Formula; Space group; Case; Method; Result
NaKO; P4/nmm; (100) slab; r2SCAN+rVV10; "semilocal ionisation energy 2.46 eV; semilocal electron affinity -0.95 eV"
Sn4In3Rh3; Im-3m; -; DFT (r2SCAN); volume 20.8 Å³/atom